{"formula": "ordered In0.5Ga0.5S0.25Se0.75", "sg": "P3m1, #156", "case": "uniaxially strained by +1% along [1-100]", "xc": "r²SCAN+D4", "average volume per atom [Å³/atom]": 26.4}